First-principles data

With PET-OMat-S+D3(BJ) (machine-learned potential), we obtain for SiCl$_{3}$ (R$\bar{3}$) a K$_{0}$ of 6 GPa. Calculations on Ta$_{2}$Re (I4/mmm) (in the Ta$_{2}$Cr lattice) with PBEsol yield a K$_{0}$ of 341 GPa.